First-principles data

Ru-on-Ru(10-15) thermal ALD (precursor: Ru(ethylbenzene)(1,3-butadiene), reactant: NH3), doses: 10 Pa for 2 s then 100 Pa for 10 s, with 5 s purges, PhEt: ethylbenzene by a mean-field microkinetic model on RPBE//rev-vdW-DF2 (worse than guessing on published processes) (remark: this model missed its lab check; every site acts as a step edge in the model; the precursor already loosens a ligand as it lands; the model has no sink for the precursor's carbon, so any that stays limits growth; self-limited growth, with solid C favoured) → net GPC (Ru, 300 °C) 0.49 atoms/nm²